Computed values

Ca₂Al₂Se₅ (P-3m1), neutral Se vacancy defect (VSe) (6-fold site), 36-atom supercell, referenced to the pure elements by DFT-LDA (remark: doubtful: it includes the strain energy of another functional's geometry) → defect formation energy 4.3 eV
stannite copper cadmium tin sulphide (I-42m) by HSE06 hybrid DFT → calculated energy separation between the highest filled and lowest empty states 1.112 eV
Cd2Hg2ZnSe4S (Cm) by HSE06 hybrid DFT → mean atomic volume 27 Å³ per atom
Hf₂Ru₆C (Fm-3m), substitutional B impurity at the C site (BC), 1 of 4 replaced by TASK → average DOS within approximately ±0.4 eV of the Fermi level 0.899 states/eV per atom
TiNi₃Zn₂ (110) surface (P4/mmm), film thickness 7.7 Å by DFT-LDA (remark: doubtful: it includes the strain energy of another functional's geometry) → surface energy γ 2.5 J/m^2
RhBi2 (P21/c) by DFT (PBEsol) → average DOS within approximately ±0.4 eV of the Fermi level 0.356 states/eV per atom
weissbergite (thallium antimony disulfide), substitutional Te impurity at the S site (TeS) (site 4 of 4), 1 of 16 replaced by PET-OMat-S (machine-learned potential) → energy of substitution 0.4 eV
1T-hafnium(IV) telluride (P-3m1), substitutional Br impurity at the Te site (BrTe), 1 of 18 replaced by LDA+SOC → average DOS within approximately ±0.4 eV of the Fermi level 0.346 states/eV per atom
RhSbO4 (I41md) by HSE06 hybrid DFT (remark: doubtful: it includes the strain energy of another functional's geometry) → heat of formation -1.2 eV atom⁻¹
YbSn3 (Pm-3m), (111) surface, 10.7 Å film by r2SCAN+D3(BJ) → work function Φ 3.8 eV
CaScCu₂Ga₂ (P-3m1), neutral Ga-on-Sc antisite defect (GaSc), 36 atoms per supercell by HISS → average DOS within approximately ±0.4 eV of the Fermi level 0.298 states/eV per atom
NbSe₂Br₂ (C2/m), two-dimensional crystal, layer count 2 by HSE06+D3 → CBM effective mass 3.00 mₑ